DFT results

Compound	System	Functional	Calculated direct gap Eg,dir [eV]
ordered In0.5Ga0.5S0.5Se0.5	2D slab, two layers, turned 180°, Se over a hollow	HSE06@PBE	1.858
ordered In0.5Ga0.5S0.5Te0.5	2D slab	r2SCAN+D3(BJ)-ATM	2.087
SnS2	sheet, two layers, turned 180°, S over S	r2SCAN+rVV10	2.005
GeSb2Te4 (GST124)	2D slab	r²SCAN	0.621
PbSe (lead(II) selenide)	2D slab, two layers, turned 180°, Pb over Pb	rev-vdW-DF2	0.611
ZrSSe	sheet	r²SCAN	1.544
CdCl2	sheet, two layers, parallel, Cl over Cd	HSE03	4.928
PtTe2 (platinum ditelluride)	2D slab, two layers, parallel, Te over Te	LDA	0.489
Bi2S3 (bismuth(III) sulfide)	2D slab, two layers, parallel, S over a deeper S	PBE+D3(BJ)	0.747
InS (indium monosulfide)	2D slab, two layers, parallel, S over S	LDA	1.382
GeC	sheet, two layers, parallel, C over C	HSE06	2.141
WSeTe	2D slab, two layers, turned 180°, Te over W	HSE06@PBE	1.450
ZrSeTe	sheet, two layers, parallel, Te over a hollow	HSEsol	0.974
ordered In0.5Ga0.5Te	2D slab, two layers, parallel, Te over Te	PBEsol+D4	1.252
ScGe2SbS5	2D slab	HSEsol	1.101
GeSSe	2D slab	r2SCAN+D3(BJ)	0.953